First-principles data

- trigonal AlAg2Co2As (P3m1), +3% uniaxial strain along [0001]: optB86b-vdW (remark: doubtful) total magnetic moment per atom 0.00 μB/atom
- rhombohedral TiSiO4 (R-3m): SevenNet-l3i5 (machine-learned potential) polycrystalline shear modulus in the Voigt-Reuss-Hill approximation 25.44 GPa, E_VRH 70.69 GPa, single-crystal elastic constant C11 146.2 GPa, single-crystal elastic constant C12 92.54 GPa, single-crystal elastic constant C13 81.93 GPa, single-crystal elastic constant C33 153.2 GPa